Calculated properties

compound	case	method	remark	result
α-Al2O3	pair made of Mg at the Al position and C at the O position, charge 0, C1 symmetry	PBEsol at r2SCAN's lattice	-	bond length C-O (at the defect) 1.578 Å
the reaction Co(CO)3(NO)* → Co(CO)2(NO)* + CO* on Si-terminated CoSi2(111) precovered with 5.4 I per nm²	1.12 nm² cell	harmonic transition-state theory on r2SCAN+rVV10//rev-vdW-DF2	the same calculation in rev-vdW-DF2 missed its lab check on clean surfaces' barriers; DFT didn't follow the whole path; may be too fast, as any rise to the separated fragments isn't counted	log10 of the forward rate constant in s⁻¹ (200 °C) 3.8; log10 of the forward rate constant in s⁻¹ (300 °C) 4.8; log10 of the forward rate constant in s⁻¹ (400 °C) 5.6; log10 of the reaction probability per collision from the gas (300 °C, if the layer doesn't block it) -8.5
gaseous SiF(NH2)2	name: diamidofluorosilicon	binary-encounter-Bethe (BEB) theory on G0W0 levels//ωB97X-D3(BJ)	not checked against measurements	total electron-impact ionization cross section at 10 eV 0.197 Å²; total electron-impact ionization cross section at 12 eV 0.620 Å²; total electron-impact ionization cross section at 15 eV 1.46 Å²; total electron-impact ionization cross section at 20 eV 3.29 Å²; total electron-impact ionization cross section at 30 eV 6.21 Å²; total electron-impact ionization cross section at 50 eV 8.83 Å²
dimerized Si(100) (2×1) with a single H chemisorbed on every dimer atom	recoil ejection of H from the surface, kick 50° from the outward normal at a random open azimuth to the H atom, which has 1 H-Si bond to the surface and is outermost, 1.18 nm² cell at 0 K	r2SCAN molecular dynamics	not checked against measurements	outward kinetic energy left to the H once it has escaped (estimated after a recoil of 4.711 eV) 0.07 eV; outward kinetic energy left to the H once it has escaped (estimated after a recoil of 6.043 eV) 0.54 eV; outward kinetic energy left to the H once it has escaped (estimated after a recoil of 8.105 eV) 1.32 eV
the gas-phase dissociation InBr3(NCMe) → InBr3 + MeCN	NCMe: acetonitrile	CCSD(T)//ωB97X-D3(BJ)	not checked against measurements	bond dissociation energy at 0 K 0.87 eV
reaction AlH3(N(CH3)3)* → AlH3* + N(CH3)3* on Ru(0001) precovered with 2.5 acac per nm²	1.59 nm² cell, acac: acetylacetonate	harmonic transition-state theory on r2SCAN+rVV10//rev-vdW-DF2	the same calculation in rev-vdW-DF2 missed its lab check on clean surfaces' barriers; the barrier may be too high, as the path starts above the reactants' lowest state; only an estimate, as no saddle converged; may be too fast, as any rise to the separated fragments isn't counted	log10 of the forward rate constant in s⁻¹ (200 °C) -10.5; log10 of the forward rate constant in s⁻¹ (300 °C) -6.2; log10 of the forward rate constant in s⁻¹ (400 °C) -3.2; log10 of the reaction probability per collision from the gas (300 °C, if the layer doesn't block it) 0.0
diffusive transport of In in a bulk bcc Mo matrix	-	r2SCAN	this method missed its lab check	energy of the substitutional In above the most stable state of In there 0.00 eV; energy of the pair of substitutional In and a vacancy on Mo sites above the most stable state of In there 2.49 eV
reaction AlH3(N(CH3)3)* → AlH2(N(CH3)3)* + H* on Al-terminated Al3Ti(110) precovered with 17.1 Al per nm²	1.4 nm² cell	harmonic transition-state theory on optB88-vdW//rev-vdW-DF2	the same calculation in rev-vdW-DF2 missed its lab check on clean surfaces' barriers; the saddle has no imaginary mode on a rigid slab; may be too fast, as any rise to the separated fragments isn't counted	log10 of the forward rate constant in s⁻¹ (200 °C) 10.9; log10 of the forward rate constant in s⁻¹ (300 °C) 11.3; log10 of the forward rate constant in s⁻¹ (400 °C) 11.6; log10 of the reaction probability per collision from the gas (300 °C) -0.1